Calculated properties

- Sc2BiRuO6 (R3): PBEsol E$_f$ -2.26 eV/atom
- Na$_2$Li$_3$F$_5$ (I4/mmm): PET-MAD-S 1.6 (machine-learned potential) lowest Γ-point phonon frequency excluding acoustic modes (imaginary reported as negative) -77.69 cm-1
- α-quartz GeO2 (P3121): PBEsol density ρ 4.251 g/cm3, average distance from each atom to its closest neighbor 1.752 Å, unit-cell edge length a 4.988 Å, unit-cell parameter c 5.691 Å, Ge-site bond length averaged over the 4 nearest neighbours 1.755 Å [observed: density 4.228 g/cm³ (α-quartz type, 298 K), a = 4.987, c = 5.652 Å (α-quartz type, 299 K)]
- MgZn$_3$O$_4$ (I$\bar{4}$2m): r2SCAN volume 11.8 Å3/atom
- CsCl-type LiAg: r2SCAN density of states within about 0.2 eV of the Fermi energy 0.281 states/eV per atom
- AlBAs$_2$ (R3m), +3% uniaxial strain along [0001]: GW (G0W0@PBEsol) computed minimum direct energy gap 1.301 eV
- Mo$_2$SSe$_3$ (P$\bar{3}$m1), -1.6% biaxial strain in the (0001) plane: PET-OMat-S+D3(BJ) (machine-learned potential) strain energy 6.941 meV/atom, mean in-plane stress σ$_∥$ (positive = tensile) -3.724 GPa
- MoS$_2$, 2D sheet: PBE0@PBE computed minimum direct energy gap 2.975 eV